We ran DFT (PBEsol) on Pt3S4Te2 [C2/m] and found that its minimum optical phonon frequency ω_min at the Γ point (imaginary modes negative) is 85.47 1/cm.

When Ag substituting for Sr (next to 1 Br, 2 Cl and 3 P) in Sr4P2ClBr [P2/m] (1 in 16) is calculated with DFT (PBEsol), the total magnetization of the cell is 0.988 μ_B and the largest local spin magnetic moment μ_spin is 0.141 μ_B.

When Ge2STe(010) [#11] (4.0 Å thin film) is calculated with HSE06 hybrid DFT, the calculated direct gap E_g,dir is 1.094 eV.

We ran r2SCAN meta-GGA on Cr3Ru(110) [#123] (6.0 Å thin film) (remark: doubtful) and found that its workfunction is 4.69 eV.